{"compound": "Sc2VAsO8", "space_group": "Amm2", "system": "+1.5% biaxial strain in the (001) plane", "method": "DFT-r2SCAN", "theoretical band gap [eV]": 3.55}